DFT results

According to r²SCAN, Sc2Te3 (C2/c, no. 15) (at 2 gigapascals) has a maximum distance from Te to its first-shell neighbors of 2.908 Å and a volumetric strain of -4.332 %.